DFT results

Calculations on Cu₂Mg₁₁O₁₃ (copper magnesium oxide) (C2/m) with r2SCAN yield a shear modulus of 116 GPa, a modulus of elasticity of 282 GPa, a Poisson's ratio ν of 0.21, a mass density of 4.11 g/cm^3, a K of 158 GPa and a universal anisotropic index of 0.34.

Calculations on K4TlCl5 (I4/m) with r2SCAN+rVV10 yield a shear modulus of 10.0 GPa, a modulus of elasticity of 26.0 GPa, a Poisson's ratio ν of 0.30, a mass density of 2.91 g/cm^3, a K of 21.7 GPa and a universal anisotropic index of 3.3.

With r2SCAN, we obtain for bismuth iridate pyrochlore a shear modulus of 88.9 GPa, a modulus of elasticity of 233 GPa, a Poisson's ratio ν of 0.31, a mass density of 11 g/cm^3, a K of 205 GPa and a universal anisotropic index of 0.02.

Calculations on MnSbO₄ (Cmmm) with r2SCAN+U yield a shear modulus of 82.7 GPa, a modulus of elasticity of 212 GPa, a Poisson's ratio ν of 0.28, a mass density of 5.85 g/cm^3, a K of 141 GPa and a universal anisotropic index of 2.9.

With r2SCAN, we obtain for Hg₂P₃Br (Pbcn) a shear modulus of 22.7 GPa, a modulus of elasticity of 59.1 GPa, a Poisson's ratio ν of 0.30, a mass density of 6.63 g/cm^3, a K of 49.4 GPa and a universal anisotropic index of 0.45.

Calculations on MgTiPtZn (F-43m) with r2SCAN yield a shear modulus of 50.5 GPa, a modulus of elasticity of 135 GPa, a Poisson's ratio ν of 0.33, a mass density of 8.90 g/cm^3, a K of 133 GPa and a universal anisotropic index of 2.5.

With r2SCAN, we obtain for the Mg-Zr-Ti compound MgZrTi₂ (P4mm) a shear modulus of 43.1 GPa, a modulus of elasticity of 109 GPa, a Poisson's ratio ν of 0.27, a mass density of 4.39 g/cm^3, a K of 78.7 GPa and a universal anisotropic index of 1.0.

With r2SCAN, we obtain for Y6Pt13Ga4 (Im-3m) a shear modulus of 59.0 GPa, a modulus of elasticity of 158 GPa, a Poisson's ratio ν of 0.33, a mass density of 13 g/cm^3, a K of 158 GPa and a universal anisotropic index of 0.52.

Calculations on BaYMg6 (P-6m2) with r2SCAN yield a shear modulus of 10.1 GPa, a modulus of elasticity of 27.4 GPa, a Poisson's ratio ν of 0.35, a mass density of 2.73 g/cm^3, a K of 30.6 GPa and a universal anisotropic index of 2.2.

With r2SCAN, we obtain for UPt₂Si₂ (uranium platinum silicide) (P4/nmm) a shear modulus of 57.3 GPa, a modulus of elasticity of 154 GPa, a Poisson's ratio ν of 0.35, a mass density of 13 g/cm^3, a K of 168 GPa and a universal anisotropic index of 0.57.

With r2SCAN, we obtain for the Zr-Cr-Co compound Zr₂CrCo₃ (R3̄m) a shear modulus of 52.1 GPa, a modulus of elasticity of 139 GPa, a Poisson's ratio ν of 0.34, a mass density of 7.86 g/cm^3, a K of 139 GPa and a universal anisotropic index of 1.3.

With r2SCAN, we obtain for V6WRu (Amm2) a shear modulus of 55.6 GPa, a modulus of elasticity of 154 GPa, a Poisson's ratio ν of 0.39, a mass density of 9.07 g/cm^3, a K of 226 GPa and a universal anisotropic index of 1.1.

With r2SCAN, we obtain for YPd2Au (P4/mmm) a shear modulus of 49.8 GPa, a modulus of elasticity of 133 GPa, a Poisson's ratio ν of 0.34, a mass density of 11.6 g/cm^3, a K of 136 GPa and a universal anisotropic index of 0.33.

With r2SCAN, we obtain for MgPd4PtAs (P4/mmm) a shear modulus of 62.5 GPa, a modulus of elasticity of 166 GPa, a Poisson's ratio ν of 0.33, a mass density of 10.8 g/cm^3, a K of 161 GPa and a universal anisotropic index of 0.31.

With r2SCAN+rVV10, we obtain for BaZnOTe (P3m1) a shear modulus of 21.2 GPa, a modulus of elasticity of 55.7 GPa, a Poisson's ratio ν of 0.31, a mass density of 5.71 g/cm^3, a K of 47.3 GPa and a universal anisotropic index of 1.4.

Calculations on Li₆Nd(BO₃)₃ (P2₁/c) with r2SCAN yield a shear modulus of 39.3 GPa, a modulus of elasticity of 101 GPa, a Poisson's ratio ν of 0.29, a mass density of 3.08 g/cm^3, a K of 78.5 GPa and a universal anisotropic index of 0.49.

Calculations on the Mg-In-Bi compound MgIn₃Bi (P1̄) with r2SCAN+rVV10 yield a shear modulus of 9.7 GPa, a modulus of elasticity of 26.9 GPa, a Poisson's ratio ν of 0.39, a mass density of 7.31 g/cm^3, a K of 39.5 GPa and a universal anisotropic index of 1.3.

Calculations on MoRu₃P₂ (molybdenum ruthenium phosphide) (Pmc2₁) with r2SCAN yield a shear modulus of 124 GPa, a modulus of elasticity of 323 GPa, a Poisson's ratio ν of 0.30, a mass density of 9.61 g/cm^3, a K of 270 GPa and a universal anisotropic index of 0.34.

Calculations on the Ba-Co-Ga-Al compound BaCo₂Ga₆Al₃ (P6/mmm) with r2SCAN yield a shear modulus of 64.6 GPa, a modulus of elasticity of 155 GPa, a Poisson's ratio ν of 0.20, a mass density of 6.04 g/cm^3, a K of 86.9 GPa and a universal anisotropic index of 0.08.

With r2SCAN, we obtain for the La-Co-Ga-Sn compound La₂CoGa₄Sn₂ (I4/mmm) a shear modulus of 36.1 GPa, a modulus of elasticity of 92.4 GPa, a Poisson's ratio ν of 0.28, a mass density of 7.31 g/cm^3, a K of 70.0 GPa and a universal anisotropic index of 0.12.

Calculations on the Mg-Ni-Zn compound MgNi₄Zn (F4̄3m) with r2SCAN yield a shear modulus of 67.2 GPa, a modulus of elasticity of 176 GPa, a Poisson's ratio ν of 0.31, a mass density of 7.35 g/cm^3, a K of 156 GPa and a universal anisotropic index of 0.18.

Calculations on Sr2MgAg (P4/mmm) with r2SCAN yield a shear modulus of 11.8 GPa, a modulus of elasticity of 30.7 GPa, a Poisson's ratio ν of 0.30, a mass density of 3.86 g/cm^3, a K of 24.9 GPa and a universal anisotropic index of 0.62.

Calculations on LaIrAs₂ (lanthanum iridium arsenide) (Cmcm) with r2SCAN yield a shear modulus of 47.9 GPa, a modulus of elasticity of 126 GPa, a Poisson's ratio ν of 0.32, a mass density of 9.53 g/cm^3, a K of 117 GPa and a universal anisotropic index of 0.18.

Calculations on C₁₀H₁₁NO₄ (P1̄) with r2SCAN+rVV10 yield a shear modulus of 7.4 GPa, a modulus of elasticity of 19.3 GPa, a Poisson's ratio ν of 0.30, a mass density of 1.52 g/cm^3, a K of 12.9 GPa and a universal anisotropic index of 7.3.